Calculations on CaLa4Te5 (I4/mmm) with r2SCAN+rVV10 yield a total DOS at the Fermi energy calculated with SOC of 0.60 per eV per atom. Calculations on V4Rh4Ir5 (I4/m) with DFT (r2SCAN) yield a total DOS at the Fermi energy calculated with SOC of 0.85 per eV per atom and a spin-orbit-corrected cohesive energy E_coh of 5.95 eV atom⁻¹.